OH-terminated α-cristobalite SiO₂(101) bearing 4.9 single Si–OH groups per square nanometer, C atom (in C6H18HfN3; bonded to 3 H and N; one of 2 alike) of the adsorbed product of the step O-Hf(NEtMe)3* + NH3 → O-Hf(NH2)(NEtMe)2* + HNEtMe (earlier: Hf(NEtMe)4 binds at O-H and loses NEtMe as HNEtMe), 0.61 nm⁻² coverage
functional: HSE06 ΔSCF on r2SCAN+rVV10 geometries
remark: its lab check passed, but had no case like this; the product may have lower forms
core-level C 1s binding energy (from the vacuum level of the adsorbate-free surface, calibrated to one measured line): 290.77 eV